With DFT (r2SCAN), we obtain for a Zn atom (with a share of the trapped electrons; neighbours O at 2.01, 2.01 and 2.26 Å; nearest metal Zn at 2.44 Å; 2.42 Å from the defect) at an O vacancy (charge 0; the missing O was bonded to 1 Ga and 2 Zn; nearest metals Zn at 1.8 Å, Zn at 2.4 Å, Ga at 3.5 Å, Zn at 3.6 Å and Zn at 3.6 Å) in InGaZnO4 in the amorphous phase (remark: not checked against measurements; a learned potential made the glass; it may ionize in a larger cell; includes a lasting rearrangement of the glass; with the core hole its sign may differ) an initial-state Zn 1s core-level shift (CLS) from the mean Zn binding energy in the defect-free film of -0.07 eV and a ΔEB(Zn 1s, initial state) with respect to the same site in the defect-free cell of 0.03 eV.

Calculations on MoCl5 adsorbed on a full inhibitor layer of butanoic acid (bound by nPrCOOH → C4H7O* + O* + ½ H2; 4.0 per nm²), less one molecule per cell, on W(110) (clean surface) (supercell area of 1.48 nm²) with optB88-vdW//r2SCAN+rVV10 (remark: not checked against measurements) yield a non-dissociative adsorption energy (negative if bound) of -2.84 eV.